Calculated properties

When Sc(CH3NC(CH3)NCH2) adsorbed on Al/Sc-terminated Al3Sc(111) precovered with 12.1 N per nm² (simulation cell of 1.16 nm² in the surface plane) is calculated with rev-vdW-DF2 (remark: the surface itself rearranges; the layer rearranges into a lower form than its reference; the layer has a lower arrangement that the search missed; may include a further rebuilding of the surface), the change in surface work function after adsorption is -1.55 eV and the harmonic ν_max of the adsorbate is 3075 cm^-1.

When N adatom on Si/Ti-terminated Ti5Si3(0001) is calculated with rev-vdW-DF2 (remark: the program warned about an electronic state), the work function change upon adsorption at one adsorbate per 1.44 nm² is 0.05 eV and the harmonic ν_max of the adsorbate is 471 cm^-1.

When C2H2* on Al/Ni-terminated NiAl(110) precovered with 12.8 Al*/nm² (simulation cell of 0.94 nm² in the surface plane) is calculated with rev-vdW-DF2, the change in surface work function after adsorption is -0.36 eV and the harmonic ν_max of the adsorbate is 2999 cm^-1.

We ran r²SCAN+rVV10 on H2 adsorbed on bare Ti(0001) (coverage 0.84 per nm², intact) (remark: the slab's magnetism is unchecked; the slab's magnetism is probably much exaggerated; at best metastable, as a reacted form is lower in r2SCAN+rVV10) and found that its Φ(with adsorbate) − Φ(without adsorbate) is 0.03 eV and its magnitude of the net Hirshfeld spin moment on the adsorbate is 0.07 μ_B.

When Al(N(CH3)2)(Me-amd) adsorbed on Al-terminated θ-CuAl2(001) (Me-amd: N,N'-dimethylacetamidinate) is calculated with rev-vdW-DF2, the work function change upon adsorption at one adsorbate per 1.83 nm² is -0.54 eV and the harmonic ν_max of the adsorbate is 2999 cm^-1.

When Si2H6 on 1 ML fcc-site H preadsorbed on Ru(0001) (associative (non-dissociative) adsorption at 0.99 nm⁻²) is calculated with r²SCAN+rVV10, the Φ(with adsorbate) − Φ(without adsorbate) is -0.03 eV.

We ran r²SCAN+rVV10 on C2H2 adsorbed on the clean Rh(111) surface (associative (non-dissociative) adsorption at 1.01 nm⁻²) and found that its Φ(with adsorbate) − Φ(without adsorbate) is -0.35 eV.

When Si2H6 adsorbed on the clean Co(0001) surface (associative (non-dissociative) adsorption at 1.19 nm⁻²) is calculated with r²SCAN+rVV10 (remark: partly dissociated, with a bond stretched by over 18%; at best metastable, as a reacted form is lower in r2SCAN+rVV10), the Φ(with adsorbate) − Φ(without adsorbate) is -0.70 eV and the magnitude of the net Hirshfeld spin moment on the adsorbate is 0.14 μ_B.

When NH3 adsorbed on the clean Al(111) surface (associative (non-dissociative) adsorption at 0.91 nm⁻²) is calculated with r²SCAN+rVV10, the Φ(with adsorbate) − Φ(without adsorbate) is -0.83 eV.

When AlH(N(CH3)2) adsorbate on the Al-terminated (110) surface of Al3Ta is calculated with rev-vdW-DF2, the work function change upon adsorption at one adsorbate per 1.4 nm² is -0.24 eV and the harmonic ν_max of the adsorbate is 2972 cm^-1.